DFT results

According to r2SCAN on r2SCAN+rVV10 geometries, a Si atom (in C3H9Si; bonded to 3 C, and to Au of the surface) of the adsorbed product of the step SiMe3(NMe2) → SiMe3* + NMe2* on bare Au(111) surface (at a coverage of 0.86/nm²) (remark: the real surface's full reconstruction is left out; the product may have lower forms) has a Bader effective charge of silicon in the ground state of 2.56 e, a Bader charge on Si in the core-hole state, including the charge of the hole of 1.47 e and a Bader electron gain ΔN of the adsorbate in response to core ionization (overestimates the transferred charge) of 1.09.
At the B3LYP-D4/C-PCM with no outer waters level, In(C5H7O2)2(H2O)2⁺ (aq) (octahedral, singlet, ligand bound by 4 carbonyl O; ligand, in any protonation state: acetylacetonate) shows a shortest bond length from In to the ligand's carbonyl O of 2.129 Å, a longest bond length from In to the ligand's carbonyl O of 2.144 Å and an In–OH2 bond length of 2.262 angstrom.